With r2SCAN+rVV10, we obtain for La2PdTe3 in Pnma an E above hull of 0.0 meV atom⁻¹, a cohesive energy of 5.01 eV/atom, a ρ_calc of 7.24 g/cm3 and a SOC-corrected formation energy of -1.598 eV/atom.

With r2SCAN+U, we obtain for sidorenkite (Na3Mn(CO3)(PO4)) a V_zz(P) of 0.39 ×10²¹ V/m² and a P-site field-gradient asymmetry parameter of 0.37.

Calculations on V4Mo3Rh in Pmmm with r2SCAN yield a stiffness matrix element C44 of 143 GPa, a stiffness matrix element C55 of 62.6 GPa and a stiffness matrix element C66 of 77.3 GPa.

Calculations on hexagonal yttrium nickel oxide YNiO3 in P6_3cm, No. 185 with r2SCAN+U yield an avg. Bader charge (Y) of 2.24 e, an avg. Bader charge (Ni) of 1.44 e and an avg. Bader charge (O) of -1.23 e.